Compound & Functional & Remark & Distance from the P atom to its nearest neighbour, Se (charge -1) [Å] & Bader charge of the P atom (charge -1) [e] & Net spin moment (charge -2) [μB] & Distance from the P atom to its nearest neighbour, Se (charge -2) [Å] & Bader charge of the P atom (charge -2) [e] \\
\hline
P on W's site in free-standing monolayer 2H-WSe2 & HSE06 & such sites, shapes and spins missed their lab check & 2.37 & 0.24 & 1 & 2.43 & 0.26 \\